Relaxed structures from a DFT study of interstitial Cu at the threading screw (c-type) dislocation in GaN (P63mc)

They can include metastable forms and reference structures, such as a clean host or a free molecule. Learned potentials proposed many of the starting structures, and made any amorphous part.

The defect in the dipole's cell (CuGa336N336, charge -2, net moment 1 μB), relaxed in r2SCAN:
673
Lattice="17.5781 -19.2567 2.5678 20.6375 19.2567 -2.5087 0 0 10.3674" pbc="T T T"
N 16.976 10.514 -1.35
N 15.395 13.269 -1.422
N 23.314 10.574 -1.289
N 24.896 13.345 -1.278
N 20.149 10.54 -1.244
N 18.568 13.288 -1.208
N 21.729 13.324 -1.159
N 20.13 16.078 -0.959
N 23.297 16.099 -0.986
Ga 13.752 8.688 -0.927
Ga 26.509 8.761 -0.852
Ga 15.351 11.434 -0.82
Ga 15.347 5.942 -0.66
Ga 16.946 8.69 -0.689
Ga 24.919 11.493 -0.713
Ga 24.913 6.005 -0.646
Ga 20.139 8.709 -0.594
Ga 23.324 8.737 -0.649
Ga 18.543 11.444 -0.628
Ga 21.73 11.472 -0.591
Ga 16.949 14.183 -0.607
Ga 18.546 5.955 -0.507
Ga 21.736 5.973 -0.502
Ga 20.128 14.209 -0.468
Ga 23.319 14.229 -0.502
Ga 16.957 3.209 -0.324
Ga 20.151 3.219 -0.275
Ga 23.335 3.236 -0.343
Ga 18.518 16.948 -0.263
N 4.25 3.239 -0.241
Ga 21.703 16.967 -0.226
Ga 12.197 0.465 0.028
Ga 15.386 0.469 -0.002
Ga 18.57 0.469 0.007
Ga 21.746 0.478 0.01
N 7.493 3.225 0.066
N 32.876 3.266 0.122
N 9.262 0.392 0.243
Ga 2.632 2.289 0.242
Ga 17.009 -2.28 0.33
Ga 23.382 -2.267 0.359
Ga 5.825 2.285 0.363
Ga 34.486 2.263 0.418
Ga 13.827 -2.276 0.494
Ga 26.556 -2.242 0.543
N 9.049 5.935 0.503
N 31.248 5.988 0.547
Ga 31.291 2.236 0.661
N 29.623 3.231 0.743
N 10.617 8.678 0.686
Ga 24.977 -5.023 0.758
N 8.948 -3.131 0.793
N 10.737 3.205 0.812
N 29.662 8.75 0.781
N 7.431 -5.904 0.941
Ga 12.246 -5.01 0.929
Ga 9.048 2.383 0.879
Ga 7.39 5.025 0.879
Ga 32.89 5.042 0.93
Ga 10.636 -2.234 0.953
N 12.221 5.929 0.969
N 28.074 5.983 0.996
N 13.794 8.672 1.028
Ga 28.134 -5.042 1.143
N 31.413 -3.208 1.081
Ga 8.982 7.766 1.147
N 26.486 8.747 1.102
N 15.398 11.404 1.131
Ga 10.652 -7.749 1.173
N 24.901 11.506 1.241
N 5.816 -3.153 1.328
N 15.373 5.905 1.296
N 24.906 5.961 1.308
N 16.97 8.665 1.264
N 23.316 8.724 1.305
N 18.569 11.43 1.324
N 17.012 14.154 1.344
Ga 29.741 -7.803 1.421
Ga 9.064 -4.97 1.384
Ga 29.709 -2.306 1.389
N 13.8 3.129 1.44
N 26.509 3.172 1.369
Ga 10.582 5.016 1.392
Ga 29.723 5.026 1.397
N 18.556 5.921 1.448
N 20.146 8.691 1.359
N 21.731 11.477 1.362
Ga 7.476 -7.75 1.526
N 34.563 -3.214 1.459
N 21.735 5.941 1.453
Ga 12.163 7.774 1.529
N 20.149 14.229 1.485
N 23.314 14.257 1.451
Ga 31.335 -5.057 1.642
N 28.242 0.332 1.575
N 16.973 3.158 1.632
N 23.341 3.177 1.617
Ga 28.116 7.816 1.593
Ga 13.759 10.516 1.628
N 7.164 -0.365 1.676
N 20.157 3.172 1.68
Ga 26.523 10.577 1.743
N 18.566 16.986 1.693
N 21.725 17.006 1.727
Ga 5.875 -5.019 1.801
N 4.168 -0.385 1.815
N 32.963 -0.438 1.781
Ga 28.169 2.27 1.848
Ga 15.35 7.769 1.833
Ga 15.379 13.23 1.804
Ga 7.397 -2.246 1.903
N 1.034 -0.407 1.856
N 29.51 -0.373 1.921
N 36.096 -0.42 1.903
N 24.968 0.402 1.913
Ga 13.753 5.02 1.867
Ga 26.539 5.047 1.853
Ga 24.934 7.811 1.875
Ga 16.958 10.507 1.88
Ga 23.337 10.56 1.94
N 12.251 0.288 1.984
N 15.412 0.393 1.954
N 18.586 0.415 1.962
N 21.77 0.42 1.964
Ga 18.552 7.778 1.997
Ga 21.746 7.794 2.012
Ga 20.151 10.529 1.989
Ga 18.565 13.25 2.027
Ga 24.93 13.325 1.95
Ga 32.943 -2.339 2.077
Ga 12.23 2.217 2.06
Ga 16.955 5.034 2.098
Ga 23.349 5.049 2.098
Ga 21.739 13.3 2.07
Ga 4.247 -2.274 2.197
N 2.618 2.354 2.198
Ga 20.154 5.042 2.167
Ga 23.324 16.061 2.242
N 15.419 -16.012 2.329
N 18.619 -16.016 2.264
N 17.015 -2.336 2.284
N 20.203 -2.33 2.257
N 23.402 -2.337 2.318
Ga 8.806 0.346 2.32
Ga 15.384 2.286 2.321
Ga 24.963 2.298 2.282
N 5.803 2.381 2.312
Ga 20.137 16.04 2.271
N 13.838 -2.357 2.445
Ga 18.571 2.296 2.399
Ga 21.765 2.302 2.395
N 34.45 2.347 2.379
N 17.008 -13.279 2.529
N 20.213 -13.285 2.524
N 18.612 -5.07 2.49
N 21.804 -5.072 2.526
N 26.625 -2.401 2.519
Ga 31.367 0.391 2.524
N 18.609 -10.545 2.622
N 17.014 -7.804 2.647
N 20.209 -7.81 2.622
N 15.42 -5.073 2.599
Ga 34.494 0.435 2.648
Ga 2.601 0.464 2.597
Ga 5.716 0.476 2.595
N 13.811 -13.26 2.708
N 23.421 -13.3 2.697
N 21.811 -10.554 2.69
N 15.412 -10.534 2.715
N 23.405 -7.819 2.749
N 24.994 -5.079 2.714
Ga 17.008 -0.452 2.704
Ga 26.566 -0.473 2.672
Ga 20.187 -0.448 2.699
Ga 23.379 -0.442 2.711
Ga 37.659 0.453 2.664
N 31.25 2.286 2.734
Ga 17.021 -16.972 2.814
N 13.817 -7.802 2.822
Ga 13.847 -0.456 2.762
N 8.963 2.271 2.836
N 7.418 5.054 2.832
N 25.008 -10.577 2.913
N 12.235 -5.08 2.881
N 10.682 -2.416 2.912
N 32.843 5.072 2.88
N 12.207 -10.517 2.954
N 26.585 -7.851 3.016
Ga 18.618 -3.199 2.981
Ga 21.803 -3.194 3.004
Ga 4.197 3.211 2.987
Ga 18.606 -14.22 3.078
N 10.613 -7.755 3.13
N 28.166 -5.176 3.096
Ga 15.446 -3.204 3.078
Ga 10.718 -0.53 3.117
N 9.026 7.752 3.104
Ga 15.422 -14.223 3.162
Ga 21.789 -14.224 3.158
Ga 17.03 -5.954 3.217
Ga 20.207 -5.953 3.184
Ga 24.992 -3.184 3.16
Ga 17.017 -11.467 3.262
Ga 20.198 -11.468 3.252
Ga 18.613 -8.711 3.27
Ga 21.792 -8.714 3.325
Ga 23.383 -5.955 3.298
N 9.013 -4.98 3.345
N 29.838 -2.682 3.319
Ga 7.373 3.176 3.279
Ga 32.831 3.169 3.297
Ga 13.835 -11.451 3.43
Ga 23.377 -11.48 3.407
Ga 15.434 -8.708 3.367
N 29.785 -7.84 3.377
Ga 13.856 -5.964 3.405
Ga 12.305 -3.232 3.381
N 10.625 4.963 3.354
N 29.648 5.014 3.357
Ga 24.961 -8.738 3.531
N 7.436 -7.74 3.483
N 12.204 7.736 3.487
N 28.073 7.812 3.545
Ga 12.242 -8.691 3.604
Ga 26.526 -6.006 3.582
N 31.42 -5.139 3.587
Ga 28.124 -3.353 3.643
N 13.797 10.499 3.585
Ga 10.654 -11.454 3.734
Ga 8.976 5.916 3.728
N 26.491 10.579 3.696
Ga 10.657 -5.922 3.751
N 5.848 -4.971 3.758
Ga 29.526 -0.9 3.84
N 27.984 2.225 3.812
N 13.796 4.977 3.825
N 26.469 5.044 3.804
Ga 31.284 5.95 3.775
N 15.382 7.747 3.789
N 24.9 7.81 3.826
N 16.985 10.503 3.832
N 15.42 13.238 3.756
Ga 9.065 -8.682 3.936
Ga 28.147 -8.735 3.851
N 7.432 -2.164 3.861
N 18.563 7.764 3.949
Ga 10.571 8.683 3.915
N 20.153 10.538 3.941
N 23.319 10.566 3.893
N 24.9 13.337 3.905
Ga 29.75 -6 3.996
Ga 9.081 -3.156 3.998
N 33.074 -2.426 4.006
N 12.24 2.175 4.003
Ga 10.562 3.133 4.005
Ga 29.649 3.166 4.014
N 23.314 5.031 4.05
N 21.734 7.787 3.964
Ga 29.702 8.733 4.007
N 18.569 13.287 3.981
N 21.732 13.321 4.024
N 16.97 5.003 4.052
N 20.146 5.019 4.119
Ga 7.479 -5.92 4.168
N 4.26 -2.227 4.152
N 24.886 2.258 4.233
Ga 12.154 5.922 4.197
Ga 28.109 5.973 4.208
N 20.134 16.078 4.225
N 23.301 16.096 4.197
Ga 31.388 -3.317 4.31
N 31.334 -0.314 4.265
N 15.382 2.244 4.274
N 21.729 2.268 4.347
Ga 13.753 8.681 4.257
Ga 26.521 8.738 4.327
N 18.559 2.261 4.352
Ga 15.362 11.416 4.365
N 2.651 0.506 4.548
N 5.851 0.538 4.527
Ga 15.348 5.939 4.524
Ga 24.928 5.986 4.533
Ga 16.95 8.683 4.495
Ga 23.332 8.729 4.533
Ga 24.925 11.484 4.469
Ga 5.897 -3.17 4.553
N 26.332 -0.593 4.596
N 34.509 0.498 4.592
N 37.686 0.5 4.616
Ga 26.521 3.239 4.604
Ga 20.143 8.706 4.59
Ga 18.545 11.442 4.558
Ga 21.734 11.469 4.591
Ga 16.946 14.186 4.587
Ga 34.575 -3.315 4.719
N 13.773 -0.506 4.717
N 16.971 -0.492 4.657
N 20.145 -0.489 4.65
N 23.292 -0.496 4.656
Ga 13.744 3.196 4.663
Ga 18.549 5.952 4.677
Ga 21.743 5.967 4.682
Ga 20.131 14.21 4.715
Ga 23.322 14.226 4.681
N 17.006 -16.911 4.772
Ga 23.341 3.225 4.847
N 18.593 -3.229 4.935
Ga 7.505 -0.401 4.913
Ga 27.923 0.452 4.938
N 4.246 3.239 4.943
Ga 16.957 3.208 4.859
Ga 20.152 3.217 4.909
Ga 18.52 16.959 4.911
N 18.602 -14.172 5.032
N 15.39 -3.228 5.034
N 21.794 -3.234 4.96
Ga 33.026 -0.673 4.982
Ga 4.257 -0.446 5.048
Ga 21.706 16.967 4.957
N 15.404 -14.177 5.118
N 21.797 -14.169 5.111
N 20.204 -5.97 5.138
N 25 -3.254 5.121
Ga 1.057 -0.457 5.084
Ga 36.09 -0.466 5.131
N 10.463 -0.401 5.097
N 17.004 -11.439 5.215
N 20.203 -11.441 5.205
N 18.606 -8.704 5.223
N 17.003 -5.963 5.17
Ga 12.196 0.464 5.212
Ga 15.384 0.468 5.181
Ga 18.566 0.467 5.189
Ga 21.736 0.473 5.191
Ga 24.89 0.476 5.17
N 15.404 -8.696 5.32
N 21.806 -8.714 5.279
N 23.405 -5.984 5.255
N 12.167 -3.197 5.343
N 7.492 3.226 5.25
N 32.79 3.33 5.285
N 23.403 -11.46 5.36
N 13.803 -11.433 5.383
N 13.796 -5.953 5.361
N 9.262 0.391 5.426
Ga 2.624 2.289 5.425
Ga 18.594 -16.051 5.493
N 25.003 -8.741 5.487
N 26.6 -6 5.54
Ga 17.008 -2.282 5.513
Ga 20.195 -2.281 5.485
Ga 23.384 -2.272 5.544
Ga 5.823 2.286 5.547
Ga 15.404 -16.065 5.564
N 12.2 -8.687 5.56
N 28.246 -3.246 5.613
Ga 34.4 2.282 5.604
N 10.608 -11.45 5.691
N 10.592 -5.92 5.71
Ga 18.611 -5.033 5.72
Ga 13.826 -2.278 5.678
Ga 30.577 0.524 5.743
N 9.049 5.939 5.687
N 31.221 6.029 5.735
Ga 17.007 -13.302 5.757
Ga 20.189 -13.298 5.753
N 28.193 -8.755 5.809
Ga 15.428 -5.032 5.829
Ga 21.796 -5.034 5.755
Ga 26.575 -2.276 5.755
Ga 13.827 -13.3 5.926
Ga 23.372 -13.309 5.925
Ga 15.423 -10.54 5.943
Ga 18.605 -10.544 5.853
Ga 21.789 -10.548 5.92
N 9.022 -8.681 5.891
Ga 17.019 -7.786 5.877
Ga 20.202 -7.789 5.852
Ga 24.974 -5.036 5.945
N 10.617 8.686 5.871
Ga 23.385 -7.796 5.979
N 29.795 -6.002 5.955
N 8.949 -3.135 5.976
N 10.736 3.208 5.995
N 29.437 3.422 5.963
N 29.653 8.776 5.963
Ga 24.973 -10.568 6.143
Ga 13.834 -7.781 6.052
N 7.433 -5.912 6.124
Ga 12.245 -5.013 6.112
Ga 10.635 -2.236 6.136
Ga 9.047 2.384 6.063
Ga 7.39 5.027 6.062
Ga 32.891 5.111 6.106
Ga 12.237 -10.534 6.179
Ga 26.561 -7.809 6.249
N 31.457 -3.295 6.249
N 12.219 5.933 6.153
N 27.998 6.083 6.157
N 13.792 8.68 6.212
Ga 28.147 -5.047 6.335
Ga 31.197 2.681 6.26
Ga 8.983 7.77 6.331
N 26.458 8.787 6.28
N 15.398 11.414 6.318
Ga 10.651 -7.757 6.355
N 16.966 8.671 6.449
N 24.889 11.522 6.423
N 5.817 -3.156 6.511
N 26.392 3.32 6.545
N 15.37 5.91 6.48
N 24.856 6.019 6.484
N 20.135 8.703 6.543
N 23.295 8.748 6.485
N 18.557 11.451 6.51
N 21.72 11.489 6.544
N 16.984 14.206 6.539
Ga 29.74 -7.817 6.608
Ga 9.064 -4.974 6.567
N 13.797 3.131 6.623
Ga 10.581 5.019 6.576
Ga 29.634 5.184 6.606
N 18.548 5.926 6.631
N 21.717 5.955 6.635
N 23.307 14.263 6.635
Ga 7.478 -7.758 6.708
N 34.553 -3.209 6.673
Ga 29.826 -2.398 6.709
Ga 12.163 7.778 6.713
N 20.141 14.236 6.668
Ga 31.365 -5.107 6.817
N 27.671 0.632 6.751
N 16.966 3.161 6.816
N 23.299 3.2 6.8
Ga 28.088 7.881 6.779
Ga 13.756 10.526 6.811
N 7.165 -0.367 6.858
N 33.065 -0.413 6.923
N 20.14 3.179 6.864
Ga 26.511 10.603 6.927
N 18.56 16.996 6.866
N 21.718 17.006 6.912
Ga 5.876 -5.023 6.984
N 30.179 -0.626 7.044
N 1.048 -0.406 7.037
N 4.173 -0.387 6.997
Ga 26.485 5.139 7.043
Ga 15.347 7.774 7.016
Ga 15.374 13.24 6.995
Ga 7.398 -2.247 7.086
N 36.133 -0.405 7.083
N 15.405 0.394 7.137
N 18.566 0.417 7.144
N 21.717 0.425 7.145
N 24.827 0.419 7.116
Ga 28.001 2.386 7.085
Ga 13.751 5.022 7.051
Ga 24.91 7.85 7.059
Ga 16.954 10.513 7.065
Ga 23.326 10.577 7.124
Ga 24.923 13.335 7.134
N 12.248 0.29 7.167
Ga 12.227 2.219 7.242
Ga 18.546 7.783 7.18
Ga 21.735 7.807 7.194
Ga 20.141 10.543 7.171
Ga 18.546 13.28 7.208
Ga 32.908 -2.274 7.273
Ga 16.95 5.037 7.281
Ga 20.145 5.048 7.35
Ga 23.33 5.067 7.278
Ga 21.73 13.308 7.254
N 18.605 -16.019 7.449
Ga 4.249 -2.275 7.38
N 20.194 -2.331 7.441
Ga 24.927 2.319 7.443
N 2.622 2.355 7.381
Ga 23.319 16.064 7.425
N 15.377 -16.023 7.523
N 17.011 -2.335 7.468
N 23.382 -2.336 7.502
Ga 8.806 0.346 7.502
Ga 15.38 2.287 7.504
N 5.804 2.381 7.496
Ga 20.124 16.044 7.452
N 13.836 -2.356 7.629
Ga 18.561 2.298 7.581
Ga 21.745 2.306 7.575
N 34.446 2.385 7.564
N 17.002 -13.283 7.712
N 20.21 -13.286 7.707
N 18.611 -5.071 7.673
N 21.802 -5.076 7.709
N 26.609 -2.336 7.721
N 18.609 -10.547 7.806
N 17.015 -7.803 7.83
N 20.21 -7.812 7.805
N 15.42 -5.072 7.782
Ga 26.506 -0.382 7.836
Ga 34.524 0.447 7.835
Ga 2.609 0.465 7.78
Ga 5.719 0.476 7.779
N 23.421 -13.298 7.881
N 13.812 -13.238 7.881
N 21.812 -10.553 7.874
N 15.415 -10.528 7.895
N 23.408 -7.814 7.933
N 24.997 -5.068 7.899
Ga 13.843 -0.455 7.945
Ga 16.997 -0.452 7.888
Ga 20.159 -0.448 7.884
Ga 23.31 -0.441 7.898
Ga 37.68 0.458 7.851
Cu 31.798 0.857 7.896
Ga 16.999 -16.971 7.998
N 13.818 -7.798 8.004
N 8.963 2.271 8.02
N 7.419 5.055 8.015
N 25.011 -10.568 8.098
N 12.207 -10.504 8.135
N 12.235 -5.077 8.064
N 10.681 -2.414 8.096
N 32.875 5.167 8.059
N 26.594 -7.826 8.203
Ga 18.613 -3.201 8.164
Ga 21.793 -3.199 8.186
N 31.189 2.699 8.159
Ga 4.199 3.212 8.17
Ga 15.411 -14.221 8.343
Ga 18.602 -14.221 8.261
Ga 21.788 -14.223 8.341
N 10.613 -7.746 8.312
N 28.184 -5.094 8.29
Ga 15.444 -3.204 8.262
Ga 24.989 -3.168 8.328
Ga 10.717 -0.528 8.301
N 9.028 7.755 8.288
Ga 17.015 -11.467 8.444
Ga 20.199 -11.468 8.436
Ga 17.03 -5.954 8.4
Ga 20.206 -5.955 8.367
Ga 15.436 -8.703 8.55
Ga 18.613 -8.711 8.453
Ga 21.794 -8.712 8.509
Ga 23.387 -5.95 8.482
N 9.012 -4.975 8.528
Ga 7.374 3.177 8.463
N 10.626 4.964 8.537
Ga 23.379 -11.475 8.59
Ga 13.838 -11.433 8.611
N 29.784 -7.82 8.564
Ga 13.856 -5.96 8.588
Ga 12.304 -3.23 8.564
Ga 32.926 3.299 8.554
N 29.603 5.16 8.553
Ga 24.969 -8.725 8.713
N 7.431 -7.727 8.666
N 29.882 -2.549 8.68
N 12.204 7.739 8.671
N 28.054 7.86 8.734
Ga 12.242 -8.68 8.787
Ga 26.548 -5.969 8.759
N 31.43 -5.123 8.77
Ga 28.155 -3.238 8.838
N 13.794 10.508 8.767
Ga 10.649 -11.418 8.92
Ga 10.657 -5.915 8.935
N 5.844 -4.966 8.942
Ga 29.894 -0.554 8.909
Ga 8.978 5.918 8.912
N 26.482 10.599 8.882
Ga 28.149 -8.724 9.037
N 7.431 -2.162 9.045
N 27.976 2.344 9.035
N 13.796 4.979 9.008
N 26.453 5.095 9.003
Ga 31.291 5.991 8.957
N 15.38 7.751 8.972
N 24.89 7.831 9.014
Ga 9.063 -8.662 9.121
N 18.558 7.768 9.133
N 21.729 7.793 9.147
Ga 10.572 8.689 9.098
Ga 29.749 -5.969 9.175
Ga 9.081 -3.153 9.181
N 32.99 -2.263 9.225
N 12.241 2.176 9.187
Ga 10.563 3.134 9.189
Ga 29.617 3.31 9.163
N 16.969 5.005 9.235
N 23.306 5.044 9.234
Ga 29.701 8.751 9.192
N 4.257 -2.226 9.336
N 20.142 5.022 9.303
Ga 7.477 -5.911 9.352
N 24.879 2.289 9.406
Ga 12.155 5.925 9.381
Ga 28.086 6.032 9.411
Ga 31.392 -3.314 9.514
N 15.383 2.245 9.458
N 18.559 2.262 9.536
N 21.729 2.272 9.531
Ga 5.895 -3.166 9.737
N 2.655 0.506 9.732
N 5.852 0.538 9.71
N 16.974 -0.49 9.843
N 20.153 -0.485 9.838
N 26.432 -0.481 9.82
N 34.548 0.503 9.798
N 37.697 0.5 9.804
Ga 13.744 3.197 9.847
Ga 26.5 3.274 9.779
Ga 34.522 -3.23 9.875
N 13.775 -0.504 9.901
N 23.312 -0.486 9.852
Ga 28.107 0.479 9.941
N 31.371 0.532 9.864
N 17.014 -16.905 9.955
N 18.595 -3.226 10.119
N 21.794 -3.23 10.143
Ga 7.506 -0.4 10.098
N 18.607 -14.168 10.215
N 15.391 -3.225 10.217
Ga 32.916 -0.478 10.187
Ga 4.259 -0.446 10.233
N 15.412 -14.158 10.299
N 21.799 -14.168 10.294
N 20.207 -5.967 10.321
N 24.999 -3.233 10.291
Ga 1.063 -0.459 10.269
Ga 36.101 -0.476 10.312
N 10.464 -0.4 10.281
Ga 24.912 0.505 10.315
N 17.009 -11.431 10.398
N 20.207 -11.438 10.388
N 18.609 -8.7 10.406
N 17.005 -5.958 10.354
N 23.41 -5.975 10.439
N 23.405 -11.459 10.544
N 15.41 -8.683 10.503
N 21.809 -8.711 10.462
N 13.798 -5.947 10.544
N 12.167 -3.194 10.527
N 13.817 -11.398 10.565
Ga 15.421 -16.047 10.737
Ga 18.602 -16.046 10.676
N 12.202 -8.672 10.743
N 25.005 -8.737 10.669
N 26.599 -5.992 10.717
Ga 20.196 -2.279 10.669
N 28.207 -3.231 10.796
Ga 17.016 -13.293 10.941
Ga 20.193 -13.295 10.937
N 10.611 -11.412 10.876
N 10.592 -5.914 10.894
Ga 18.614 -5.03 10.904
Ga 21.797 -5.031 10.939
Ga 18.61 -10.54 11.037
N 28.195 -8.746 10.994
Ga 20.205 -7.787 11.036
Ga 15.43 -5.029 11.013
Ga 13.858 -13.252 11.12
Ga 23.373 -13.308 11.108
Ga 15.436 -10.523 11.129
Ga 21.791 -10.546 11.103
N 9.02 -8.665 11.076
Ga 17.024 -7.779 11.062
N 29.792 -5.978 11.134
Ga 13.838 -7.774 11.236
Ga 23.388 -7.792 11.162
Ga 24.974 -10.566 11.325
Ga 12.244 -10.516 11.365
Ga 26.56 -7.805 11.429
